Calculated properties

crystal	space group	system	functional	remark	result
the aqueous equilibrium [Sb(OH)6]⁻ + C6H6O2 ⇌ [Sb(C6H4O2)(OH)4]⁻ + 2 H2O	-	ligand, in any protonation state: catecholate	ωB97M-V/SMD//B3LYP-D4 with 12 explicit outer waters plus a DLPNO-CCSD(T) correction found without them	not checked against measurements, and ωB97M-V/SMD's mean absolute error on binding constants is 2.5 log units	log_10 K (25 °C) 5.8
Br transfer from adsorbed SiBr2Cl to the Si/Ti-terminated C54-TiSi2(131) surface (unit cell with a < b < c) to give SiBrCl* and Br*	-	-	RPBE//rev-vdW-DF2	the saddle is mainly another motion than the bond's breaking; further bonds break past the saddle	energy barrier for the surface reaction from the adsorbed initial state 0.42 eV
cubic carbon	Fd-3m	nitrogen-beryllium pair (N_C–Be_C), charge 0, spin 1/2, about Cs symmetry, nucleus: C with 4 C at 1.53 to 1.55 Å, 4.01 Å from the atom with the most spin, mean of 2 alike	HSE06	-	¹³C isotropic hyperfine parameter a_iso 7.32 MHz; dipolar ¹³C hyperfine coupling constant T (A∥ = a_iso + 2T) 3.32 MHz; Voronoi atomic spin population ρ 0.022 electrons; s-orbital spin population in the atom's PAW sphere 0.001 electrons; integrated p spin density inside the atomic PAW sphere 0.015 electrons
amorphous Ga-Zn oxide (Ga:Zn = 1:1)	-	Zn atom (bonded to 4 O at 1.90 to 2.11 Å), defect-free, quenched sample 6	HSE06 on r2SCAN geometries	such values missed their lab check; a learned potential made the glass	C_Q (e²qQ/h) of ⁶⁷Zn -27.7 MHz
solution-phase oxidation of the Si-Si linkage of SiH3-SiH3 (a molecular cluster representing silicon) by HO2⁻ in water	-	etchant 1 mol dm⁻³, 1 additional explicit solvent water, stepwise oxidation	r2SCAN-D4/SMD//B3LYP-D4	this method missed its lab check; the change with temperature is unreliable; with so few waters the barrier may be far off	log10 k (Eyring, per bond, k in s⁻¹, 80 °C, 1 M etchant) 8.1
the gas-phase protolysis InCl3 + PH3 → In(PH2)Cl2 + HCl	-	-	CCSD(T)//ωB97X-D3(BJ)	-	enthalpy of reaction at 298 K 36.8 kJ/mol
gaseous difluorocarbene (CF2)	-	F atom (bonded to C; one of 2 alike), isolated gas-phase molecule	all-electron r2SCAN ΔSCF on r2SCAN+rVV10 geometries	-	E_B(F 1s) − E_B(F 1s, F bonded to H in HF gas) 1.17 eV
F-covered α-cristobalite SiO2(101) (F coverage = 4.9 nm⁻²)	-	Ta atom (bonded to 5 Cl, and to F of the surface) of intact adsorbed TaCl5, 0.61 nm⁻² coverage	HSE06 ΔSCF on r2SCAN+rVV10 geometries	its lab check passed, but had no case like this; its calibration, in a metal, may not carry over; less sure for a transition metal in a compound	BE(Ta 4f7/2) relative to E_vac of the surface prior to adsorption (single-line experimental calibration) 33.33 eV
In2O3 (amorphous)	-	O atom (bonded to 4 In; 2.73 Å from the defect) at an O vacancy holding two H (charge 0; as two H on metals; the missing O was bonded to 4 In; nearest metals In at 2.0 Å, In at 2.2 Å, In at 2.3 Å, In at 2.4 Å and In at 3.3 Å)	HSE06 on r2SCAN geometries	such values missed their lab check; a learned potential made the glass	¹⁷O quadrupole coupling C_Q (eQV_zz/h) 1.36 MHz
interstitial O2 molecule in a-GaZnO with Ga:Zn = 2:1	-	void-adjacent site whose q = 0 configuration is triplet O2 with neither O metal-bound	r2SCAN	a learned potential made the glass; not checked against measurements, and a related check on crystals missed; one site in one model	effective electron correlation energy (U) -0.29 eV
the transition state of the gas-phase protolysis WH3Cl3 + H2 → WH4Cl2 + HCl	-	singlet path	ωB97X-D3(BJ)	-	r(W–Cl) for the bond being broken 2.59 Å; Mayer bond order of the breaking W–Cl bond 0.60; breaking-bond distance r(H–H) 1.01 Å; MBO of the breaking H–H bond 0.34; d(W–H) of the forming bond 1.79 Å; Mayer bond order between the bond-forming W and H atoms 0.58
I41/amd TiO2 (anatase) as a freestanding (101) slab 6 cation layers thick	-	2×1 cell, bare, 1 Zn_Ti + 1 V_O per 39 Å² cell, dopants in the second cation layer	LDA on r2SCAN+rVV10 geometries	not checked against measurements	solution energy (taking up wurtzite ZnO and giving off rutile TiO2) 1.748 eV per Zn; change in the vacuum level difference across the slab relative to the undoped slab (surface closer to the dopants minus surface farther away) -0.28 eV
pristine (10-10) facet of Ru	-	ordered monolayer of the thiol C4H10S (R-SH → RS* + ½ H2, R = butyl)	rev-vdW-DF2	this kind of calculation missed its lab check	optimal packing density in terms of energy per molecule, comparing 3.49 and 4.36 4.36 molecules/nm²
amorphous In-Ga-Zn-O (In:Ga:Zn = 1:3:2)	-	Ga atom (bonded to 4 O; 3.67 Å from the defect) at an O vacancy holding one H (charge +1; as H on metal; the missing O was bonded to 1 Ga and 3 Zn; nearest metals Zn at 1.9 Å, Zn at 1.9 Å, Ga at 2.4 Å, Zn at 3.0 Å and Ga at 3.4 Å)	LAK on r2SCAN geometries	such values missed their lab check; a learned potential made the glass	gallium-71 quadrupolar coupling C_Q -20.7 MHz
amorphous In-Ga-Zn-O (In:Ga:Zn = 2:1:3)	-	hydroxyl's H at interstitial H (charge +1)	HSE06 on r2SCAN geometries	such values missed their lab check, which had only other elements; a learned potential made the glass; some sites include a lasting rearrangement of the glass	mean magnitude of the ²H quadrupolar coupling constant C_Q over 29 sites 0.232 MHz; ²H C_Q magnitude (min. of 29 sites) 0.121 MHz; ²H nuclear quadrupole coupling constant C_Q (absolute value, maximum over 29 sites) 0.309 MHz; 1σ dispersion in the magnitude of C_Q (e²qQ/h) for ²H over 29 sites 0.050 MHz; absolute ²H quadrupole coupling constant C_Q, averaged over the 8 sites where the attached O is coordinated by 2 In and 1 Zn 0.229 MHz; size of the quadrupole coupling C_Q of ²H, mean over the 3 sites where its O is bonded to 3 In 0.252 MHz
initially bare Si(100), with buckled dimers (p(2×2)), then modified (added Br: 13.5 per nm²)	-	recoil ejection of Br from the surface, kick along the outward normal to the Br atom, which has 1 Br-Si bond to the surface and is outermost, 1.18 nm² cell at 0 K, one trajectory after a recoil of 5.369 eV	r2SCAN molecular dynamics	-	restoring force F acting on the recoiling Br atom at 15.6 fs 2.41 eV/Å; restoring force F acting on the recoiling Br atom at 33.2 fs 2.35 eV/Å; restoring force F acting on the recoiling Br atom at 50.58 fs 2.06 eV/Å; restoring force F acting on the recoiling Br atom at 78.3 fs 1.60 eV/Å; restoring force F acting on the recoiling Br atom at 110.1 fs 0.89 eV/Å; restoring force F acting on the recoiling Br atom at 157.79 fs 0.24 eV/Å